Calculated properties

* Pd<sub>14</sub>PtCu (Amm2): r²SCAN mean Bader basin volume (Pd) 14.9 Å³, mean Bader basin volume (Pt) 17.1 Å³, mean Bader basin volume (Cu) 11.2 Å³
* C<sub>12</sub>H<sub>12</sub>Br<sub>2</sub>CdN<sub>4</sub>O<sub>6</sub> (Fdd2): r2SCAN+rVV10 mean Bader basin volume (Cd) 15.9 Å³, mean Bader basin volume (C) 9.6 Å³, mean Bader basin volume (O) 16.2 Å³, mean Bader basin volume (N) 8.3 Å³, mean Bader basin volume (H) 5.8 Å³, mean Bader basin volume (Br) 36.4 Å³
* CaGdCuSeS<sub>2</sub> (Cmcm): r²SCAN mean Bader basin volume (Ca) 14.2 Å³, mean Bader basin volume (Gd) 16.5 Å³, mean Bader basin volume (Cu) 13.6 Å³, mean Bader basin volume (Se) 30.7 Å³, mean Bader basin volume (S) 29.4 Å³
* TiSnSb (Fddd): r²SCAN mean Bader basin volume (Ti) 12.0 Å³, mean Bader basin volume (Sn) 25.8 Å³, mean Bader basin volume (Sb) 27.6 Å³
* Sr<sub>3</sub>Al<sub>2</sub>MoO<sub>9</sub> (P-3m1): r²SCAN mean Bader basin volume (Sr) 14.9 Å³, mean Bader basin volume (Al) 3.2 Å³, mean Bader basin volume (Mo) 8.2 Å³, mean Bader basin volume (O) 12.3 Å³
* AgCuSe (Pnma): r²SCAN mean Bader basin volume (Ag) 19.4 Å³, mean Bader basin volume (Cu) 14.2 Å³, mean Bader basin volume (Se) 24.1 Å³
* CaGa<sub>2</sub>Br<sub>4</sub> (C2/m): r2SCAN+rVV10 mean Bader basin volume (Ca) 13.8 Å³, mean Bader basin volume (Ga) 23.0 Å³, mean Bader basin volume (Br) 36.6 Å³
* La<sub>6</sub>SbP<sub>4</sub> (Cmcm): r2SCAN+rVV10 mean Bader basin volume (La) 25.1 Å³, mean Bader basin volume (Sb) 46.9 Å³, mean Bader basin volume (P) 32.6 Å³
* UHSBr (R3m): r2SCAN+rVV10 mean Bader basin volume (U) 18.2 Å³, mean Bader basin volume (H) 6.0 Å³, mean Bader basin volume (S) 28.6 Å³, mean Bader basin volume (Br) 31.2 Å³
* ScMgAl<sub>2</sub> (P4/mmm): r²SCAN mean Bader basin volume (Sc) 12.8 Å³, mean Bader basin volume (Mg) 6.5 Å³, mean Bader basin volume (Al) 27.6 Å³
* La2CoZnC (P4/mmm): r²SCAN mean Bader basin volume (La) 23.4 Å³, mean Bader basin volume (Co) 18.2 Å³, mean Bader basin volume (Zn) 27.2 Å³, mean Bader basin volume (C) 13.8 Å³
* La<sub>5</sub>Si<sub>2</sub>Sb (I4/mcm): r²SCAN mean Bader basin volume (La) 27.9 Å³, mean Bader basin volume (Si) 30.0 Å³, mean Bader basin volume (Sb) 42.5 Å³
* Tb<sub>5</sub>Pd<sub>2</sub>In<sub>4</sub> (Pbam): r²SCAN mean Bader basin volume (Tb) 19.0 Å³, mean Bader basin volume (Pd) 25.0 Å³, mean Bader basin volume (In) 30.8 Å³
* FrSr(BH4)3 (P21212): r²SCAN mean Bader basin volume (Fr) 43.4 Å³, mean Bader basin volume (Sr) 18.0 Å³, mean Bader basin volume (B) 3.7 Å³, mean Bader basin volume (H) 10.5 Å³
* Sc<sub>4</sub>SiSe<sub>3</sub> (I4/mmm): r²SCAN mean Bader basin volume (Sc) 11.4 Å³, mean Bader basin volume (Si) 30.5 Å³, mean Bader basin volume (Se) 29.1 Å³
* MgCrO<sub>3</sub> (P-1): r2SCAN+U mean Bader basin volume (Mg) 4.7 Å³, mean Bader basin volume (Cr) 6.8 Å³, mean Bader basin volume (O) 12.5 Å³